a Fe₂IrRh₆(001) slab (space group C2/m, no. 12) (slab thickness = 12.9 Å) was studied in MACE-MPA-0 (machine-learned potential), where its specific surface energy equals 2.08 J m⁻². a Li₂SrSe₂(11-20) slab (space group P-3m1, no. 164) (slab thickness = 8.6 Å) was studied in SG4, where its specific surface energy equals 0.57 J m⁻².